Calculated properties

GaAg5Y6 (space group Cmmm) | DFT (r2SCAN) | CIELAB lightness L*: 72 | CIE 1976 a* coordinate: 1 | b*: 10 | C* (CIELAB color): 10
AgPdLa (space group Pmma) | DFT (r2SCAN) | CIELAB lightness L*: 72 | CIE 1976 a* coordinate: -2 | b*: -3 | C* (CIELAB color): 4
Pt14NbTi (space group P4/mmm) | DFT (r2SCAN) | CIELAB lightness L*: 86 | CIE 1976 a* coordinate: 1 | b*: 2 | C* (CIELAB color): 3
La4Br5Cl (space group C2/m) | r2SCAN+rVV10 | CIELAB lightness L*: 66 | CIE 1976 a* coordinate: 3 | b*: 17 | C* (CIELAB color): 18
SnIn2La (space group P4/mmm) | DFT (r2SCAN) | CIELAB lightness L*: 88 | CIE 1976 a* coordinate: -1 | b*: 6 | C* (CIELAB color): 6
Y5BiS4 (space group C2/m) | DFT (r2SCAN) | CIELAB lightness L*: 59 | CIE 1976 a* coordinate: 18 | b*: 7 | C* (CIELAB color): 19
Al3Cu2NiTiHf2 (space group Amm2) | DFT (r2SCAN) | CIELAB lightness L*: 78 | CIE 1976 a* coordinate: 0.00 | b*: 3 | C* (CIELAB color): 3
AgHfY2 (space group P4/mmm) | DFT (r2SCAN) | CIELAB lightness L*: 81 | CIE 1976 a* coordinate: 1 | b*: 11 | C* (CIELAB color): 11
Zr2Hf6N (space group Fm-3m) | DFT (r2SCAN) | CIELAB lightness L*: 81 | CIE 1976 a* coordinate: -3 | b*: 9 | C* (CIELAB color): 9
GaInAu2Te4 (space group I-4) | r2SCAN+rVV10 | CIELAB lightness L*: 64 | CIE 1976 a* coordinate: 6 | b*: -1 | C* (CIELAB color): 6
Mn3V2Ta (space group P4/mmm) | DFT (r2SCAN) | CIELAB lightness L*: 79 | CIE 1976 a* coordinate: -1 | b*: 3 | C* (CIELAB color): 3
W4TaTi (space group Cmmm) | DFT (r2SCAN) | CIELAB lightness L*: 79 | CIE 1976 a* coordinate: 1 | b*: 2 | C* (CIELAB color): 2
La4Ba2Sb3O2 (space group I4/mmm) | r2SCAN+rVV10 | CIELAB lightness L*: 60 | CIE 1976 a* coordinate: -5 | b*: -10 | C* (CIELAB color): 11
SnAlPt2Sr (space group P2_1/m) | DFT (r2SCAN) | CIELAB lightness L*: 81 | CIE 1976 a* coordinate: -2 | b*: 11 | C* (CIELAB color): 11
MoRu3 (space group P63/mmc) | DFT (r2SCAN) | CIELAB lightness L*: 84 | CIE 1976 a* coordinate: 1 | b*: -3 | C* (CIELAB color): 3
Au3CuBa3 (space group Imm2) | DFT (r2SCAN) | CIELAB lightness L*: 75 | CIE 1976 a* coordinate: -5 | b*: 8 | C* (CIELAB color): 10
In6BaGe2 (space group P4/mmm) | DFT (r2SCAN) | CIELAB lightness L*: 89 | CIE 1976 a* coordinate: 0.00 | b*: 1 | C* (CIELAB color): 1
Zr6CoSi2 (space group P-62m) | DFT (r2SCAN) | CIELAB lightness L*: 78 | CIE 1976 a* coordinate: -2 | b*: 3 | C* (CIELAB color): 4
TiSeS (space group P21/m) | r2SCAN+rVV10 | CIELAB lightness L*: 69 | CIE 1976 a* coordinate: 7 | b*: 19 | C* (CIELAB color): 20
SnPtMg2La (space group I4mm) | DFT (r2SCAN) | CIELAB lightness L*: 80 | CIE 1976 a* coordinate: 5 | b*: 2 | C* (CIELAB color): 5
AuGeS (space group Pca2_1) | DFT (r2SCAN) | CIELAB lightness L*: 77 | CIE 1976 a* coordinate: -2 | b*: 8 | C* (CIELAB color): 8
Zn2Pt5Mg (space group I4/mmm) | DFT (r2SCAN) | CIELAB lightness L*: 84 | CIE 1976 a* coordinate: -1 | b*: 1 | C* (CIELAB color): 2
CoFe3 (space group I4/mmm) | DFT (r2SCAN) | CIELAB lightness L*: 79 | CIE 1976 a* coordinate: 0.00 | b*: 3 | C* (CIELAB color): 3
CuPd4Se8 (space group F-43m) | DFT (r2SCAN) | CIELAB lightness L*: 79 | CIE 1976 a* coordinate: -3 | b*: 1 | C* (CIELAB color): 3
Co2Sr3O7 (space group I4/mmm) | r2SCAN+U | CIELAB lightness L*: 69 | CIE 1976 a* coordinate: 5 | b*: 10 | C* (CIELAB color): 11
Rh3Mg2Ge (space group Cmmm) | DFT (r2SCAN) | CIELAB lightness L*: 77 | CIE 1976 a* coordinate: 0.00 | b*: 2 | C* (CIELAB color): 2
GaAuLa4O (space group Cmcm) | DFT (r2SCAN) | CIELAB lightness L*: 77 | CIE 1976 a* coordinate: 2 | b*: 0.00 | C* (CIELAB color): 2
Al3Ga2Mg2 (space group C2/m) | DFT (r2SCAN) | CIELAB lightness L*: 89 | CIE 1976 a* coordinate: -1 | b*: -4 | C* (CIELAB color): 4
Pt2Rh (space group Immm) | DFT (r2SCAN) | CIELAB lightness L*: 89 | CIE 1976 a* coordinate: -1 | b*: 3 | C* (CIELAB color): 3
PtPdB (space group Pmn2_1) | DFT (r2SCAN) | CIELAB lightness L*: 75 | CIE 1976 a* coordinate: -2 | b*: 3 | C* (CIELAB color): 4
ScNiAl3 (space group P21/m) | DFT (r2SCAN) | CIELAB lightness L*: 77 | CIE 1976 a* coordinate: 3 | b*: -1 | C* (CIELAB color): 3
Mn2NpSi2 (space group I4/mmm) | DFT (r2SCAN) | CIELAB lightness L*: 76 | CIE 1976 a* coordinate: -1 | b*: 5 | C* (CIELAB color): 5